Simulation summary

When the reaction Ti(N(CH3)2)(NH3)(Cp)* → Ti(N(CH3)2)(Cp)* + NH3* on N/Ti-terminated TiN(100) is calculated with optB88-vdW//rev-vdW-DF2 (remark: the same calculation in rev-vdW-DF2 missed its lab check), the forward activation barrier from the adsorbed reactant is 0.04 eV.